Calculated properties

| crystal | space group | method | result |
|---|---|---|---|
| hafnium tin carbide (Hf2SnC) | R-3m | r2SCAN | average volume of hafnium atoms by Bader partitioning 13.8 Å3; average volume of tin atoms by Bader partitioning 28.1 Å3; average volume of carbon atoms by Bader partitioning 14.3 Å3 |
| AgF11FeZr2 | C2/m | r2SCAN+U | shortest Zr–F distance 1.95 Å; shortest Fe–F distance 2.02 Å; shortest Ag–F distance 2.31 Å |
| AgBiSe4Sn | Imma | r2SCAN+rVV10 | ε2^inter(3 eV) 13; ε2^inter(5 eV) 8.6 |
| Al2CoRh | Fm-3m | r2SCAN | modulus of elasticity in shear 102 GPa; modulus of elasticity 259 GPa; negative ratio of transverse to axial strain 0.27; ρ 7.19 g/cm^3; bulk modulus 187 GPa; universal anisotropy 0.51 |
| Ca2O6SrW | R-3 | r2SCAN | effective mass of electrons 1.50 mₑ |
| AsClSe | P21/c | r2SCAN+rVV10 | electron DOS effective mass 0.71 mₑ; NC (300 K) 1.5e+19 cm^-3; CB1–CB2 separation 0.12 eV; mh* 1.0 mₑ; density of states effective mass of holes 1.7 mₑ; effective valence band density of states (300 K) 5.6e+19 cm^-3 |
| NiRb2Se4Ta | Fddd | r2SCAN+rVV10 | E_f -1.1 eV atom⁻¹ |
| C15H15N3O5 | P-1 | r2SCAN+rVV10 | N 2p orbital occupancy per atom 3.7; centre of gravity of the occupied N 2p states with respect to the top of the valence band -4.55 eV |